First-principles data

[HSE06] TaTi₂SiC₄ (space group P3m1, no. 156), -1.6% [0001] uniaxial strain: volume per atom = 12.5 Å³ per atom
[PET-OMAD-S (machine-learned potential)] chalcopyrite zinc silicon nitride, +0.5% biaxial strain parallel to (001): volume per atom = 10.3 Å³ per atom
[PBEsol] ordered In₀.₈Al₀.₂Sb (space group Imm2, no. 44): volume per atom = 33.4 Å³ per atom
[r2SCAN+rVV10] Al₃AsSb₂ (space group I-4m2, no. 119): volume per atom = 27.0 Å³ per atom
[PBEsol] ordered ScTe₀.₅Se₀.₅ (space group R-3m, no. 166): volume per atom = 22.0 Å³ per atom
[HSE12] VCu₃ (space group Pm-3m, no. 221): volume per atom = 13.4 Å³ per atom
[MS2] MgSbAs (space group Pna2₁, no. 33): volume per atom = 30.8 Å³ per atom
[PET-OMat-S (machine-learned potential)] TaTiHf₄Si₄ (space group P4/m, no. 83): volume per atom = 17.3 Å³ per atom
[PET-OMAD-S (machine-learned potential)] SnPbGe₂ (space group Pmc2₁, no. 26), -1.6% biaxial strain parallel to (001): volume per atom = 29.4 Å³ per atom
[r2SCAN+SOC] HfTiWN₃ (space group I4mm, no. 107): volume per atom = 10.6 Å³ per atom
[PBEsol] AgCuZnGeTe4 (space group I-4), +0.75% biaxial strain in the (001) plane: volume per atom = 28.3 Å³ per atom
[r2SCAN+D3(BJ)+SOC] BiSAt (space group P2₁/m, no. 11): volume per atom = 36.4 Å³ per atom